NH2/NH-terminated amorphous Si3N4 (4.3 NH2/nm², 4.3 NH/nm²), reaction [CHO2]* + Mo(CO)6 → [CHO2]Mo(CO)5* + CO at a full inhibitor layer of HCOOH (bound by HCOOH + NH2* → CHO2* + NH3; 4.3 per nm²), 1.16 nm² cell by optB88-vdW//r²SCAN+rVV10 (remark: not checked against measurements; its edge-sharing tetrahedra may be unusually reactive; one patch of a glass that a learned potential made; the separated products may be too high; the slab has a lower form) => reaction energy (from the separated reactants to the separated products) 0.38 eV
the reaction CH3C(CH2)(CH3)N* → CH3C(CH2)CH3* + N* on Mo/Si-terminated tetragonal MoSi2(110) by optB88-vdW//rev-vdW-DF2 (remark: the same calculation in rev-vdW-DF2 missed its lab check) => activation barrier from the adsorbed reactant 0.50 eV
amorphous InGaZnO4 with a low mass density of 5.53 g cm⁻³, O atom (bonded to 2 In and 1 Ga; 2.73 Å from the defect) at an O vacancy (charge +2; the missing O was bonded to 2 In and 1 Ga; nearest metals In at 2.2 Å, Ga at 2.3 Å, In at 2.4 Å, In at 3.3 Å and Ga at 3.6 Å) by HSE06 on r²SCAN geometries (remark: such values missed their lab check; a learned potential made the glass) => quadrupole coupling C_Q of ¹⁷O 5.21 MHz
β-Mo2N(001) surface reaction MoO(OH)Br2(ad) + H(ad) → MoOBr2(ad) + H2O(ad) (Mo/N termination) by rev-vdW-DF2 (remark: the saddle is only one stage's, and another may be higher; DFT didn't follow the whole path) => Mo-O distance in the transition state (breaking bond) 2.20 Å, O-H distance in the transition state (forming bond) 1.21 Å, magnitude of the transition state's imaginary frequency (rigid slab) 1209 cm-1, net Bader charge on the adsorbate in the transition state -1.09 e, zero-point correction to the forward barrier -0.03 eV